First-principles data

Q: What does DFT (LDA) give for a (1 0 0)-oriented surface of orthorhombic ordered Ge₀.₅Si₀.₅O₂ in No. 31 (d_slab = 5.5 Å)?
A: The nearest-neighbor distance averaged over all atoms is 1.700 Å, the distance between the top and bottom atomic planes of the slab is 5.513 Å and the shortest nearest-neighbor distance is 1.657 Å.

Task: estimate the DFT-PBEsol result for a (1 0 0)-oriented surface of tetragonal tin monophosphide (d_slab = 7.6 Å).
Answer: nearest-neighbor distance averaged over all atoms 2.584 Å, distance between the top and bottom atomic planes of the slab 5.559 Å and shortest nearest-neighbor distance 2.557 Å

Q: What does DFT-PBE give for a thin (001)-oriented layer of tungsten (~14 Å thick, outermost W replaced by Mo)?
A: The nearest-neighbor distance averaged over all atoms is 2.704 Å, the thickness between the outermost atoms is 12.38 Å and the nearest-neighbour distance from a substitution site to the rest of the slab is 2.650 Å.

Q: What does DFT-PBEsol give for a (112̄0)-oriented surface of hexagonal HfMoN₂ in No. 187 (d_slab = 3.6 Å)?
A: The nearest-neighbor distance averaged over all atoms is 2.031 Å, the distance between the top and bottom atomic planes of the slab is 2.405 Å and the shortest nearest-neighbor distance is 2.008 Å.

Q: What does DFT-PBEsol give for a (1 0 0)-oriented surface of tetragonal CaNi₂Ge₂ in No. 139 (d_slab = 6.1 Å)?
A: The nearest-neighbor distance averaged over all atoms is 2.424 Å, the distance between the top and bottom atomic planes of the slab is 4.265 Å and the shortest nearest-neighbor distance is 2.236 Å.

Task: estimate the DFT-PBE result for the (10-10) surface of TiMoN2 in P-3m1 (5.0 Å film).
Answer: nearest-neighbor distance averaged over all atoms 2.047 Å, distance between the top and bottom atomic planes of the slab 3.688 Å and shortest nearest-neighbor distance 1.962 Å

Q: What does DFT-PBEsol give for the (001) surface of CoAl4 in I4/m (7.5 Å film)?
A: The nearest-neighbor distance averaged over all atoms is 2.420 Å, the distance between the top and bottom atomic planes of the slab is 6.833 Å and the shortest nearest-neighbor distance is 2.355 Å.

Task: estimate the DFT-PBE result for a (0 1 0)-oriented surface of orthorhombic silver sulphide in No. 63 (d_slab = 7.4 Å).
Answer: nearest-neighbor distance averaged over all atoms 2.408 Å, distance between the top and bottom atomic planes of the slab 6.519 Å and shortest nearest-neighbor distance 2.394 Å

Q: What does DFT-PBE give for a (0 1 0)-oriented surface of orthorhombic InGa₂N₃ in No. 44 (d_slab = 5.0 Å)?
A: The nearest-neighbor distance averaged over all atoms is 1.937 Å, the distance between the top and bottom atomic planes of the slab is 3.630 Å and the shortest nearest-neighbor distance is 1.880 Å.

Task: estimate the DFT-PBEsol result for the (10-10) surface of Hf3As2S3 in P-62m (12.3 Å film).
Answer: nearest-neighbor distance averaged over all atoms 2.466 Å, distance between the top and bottom atomic planes of the slab 10.48 Å and shortest nearest-neighbor distance 2.279 Å

Task: estimate the DFT-PBEsol result for a (112̄0)-oriented surface of rhombohedral PbSnSSe in No. 160 (d_slab = 8.4 Å).
Answer: nearest-neighbor distance averaged over all atoms 2.695 Å, distance between the top and bottom atomic planes of the slab 6.457 Å and shortest nearest-neighbor distance 2.626 Å

Q: What does DFT-PBEsol give for the (110) surface of Pb2SSe in P4/mmm (12.0 Å film)?
A: The nearest-neighbor distance averaged over all atoms is 2.782 Å, the distance between the top and bottom atomic planes of the slab is 8.962 Å and the shortest nearest-neighbor distance is 2.705 Å.